With r²SCAN, we obtain for Li$_{10}$BaMg$_2$ [Fmmm, orthorhombic] a defect-free London length λ$_L$ calculated with r2SCAN, including the spin-orbit correction if any of 58 nm, a clean-limit coherence length (r2SCAN, with any SOC correction) of 3053 nm, an electron–phonon coupling constant times mean square phonon energy (r2SCAN, including any spin–orbit correction) of 164 meV², a logarithmic average phonon frequency ω$_{log}$ in r2SCAN, including any spin-orbit correction of 14.2 meV and a thermodynamic critical magnetic field at 0 K of 1 mT. With linear response in r²SCAN, we obtain for η-Nb$_3$Ni$_2$Si an electron-phonon interaction constant λ of 0.68. Calculations on Sc$_3$Si$_5$ [P$\bar{6}$2m, hexagonal] with r²SCAN+rVV10 yield a ρ$_{calc}$ of 3.44 g/cm^3, a formation energy with respect to competing phases of 15 meV/atom, an atomization energy per atom of 5.24 eV atom⁻¹ and an electronic DOS g(E$_F$) of 0.40 per eV per atom. With r²SCAN, we obtain for W$_3$Mo$_{13}$ [Amm2, orthorhombic] a mean atomic volume of 15.7 Å^3/atom. With r²SCAN+rVV10, we obtain for Al$_2$SiTe [I$\bar{4}$2d, tetragonal] a maximum acousto-optic figure of merit M$_2$ for longitudinal waves of 11.37 10⁻¹⁵ s³/kg, a maximum Brillouin figure of merit n⁷p²/(ρv) of 21.3 10⁻⁹ m² s/kg, a pressure dependence of the mean index of refraction d⟨n⟩/dP of -4.82 10⁻³ per GPa and a maximum stress-optic constant C of 29.8 per TPa. With r²SCAN, we obtain for 1T-HfTe$_2$ a shear modulus of 16 GPa and a tensile modulus of 37 GPa. Calculations on CdAsP [I2$_1$2$_1$2$_1$, orthorhombic] with Boltzmann equation in r²SCAN yield a fraction of the phonon thermal conductivity carried by interband tunneling at 300 K (r2SCAN BTE) of 1.83 %, a lattice thermal conductivity anisotropy ratio κ$_{max}$/κ$_{min}$ at 300 K (BTE, r2SCAN) of 1.67, a worst-direction phonon thermal conductivity k$_{ph}$ at 300 K (Boltzmann transport, r2SCAN) of 3.31 W/(m K), a mean ratio of phonon line width to phonon frequency at 300 K (DFT-BTE, r2SCAN) of 1.58 % and an average κ$_L$ (r2SCAN, 300 K) of 4.24 W/(m K). Calculations on the (411) surface of Nb5Ga3 [I4/mcm] with GGA-PBEsol yield a work function of 4.20 eV.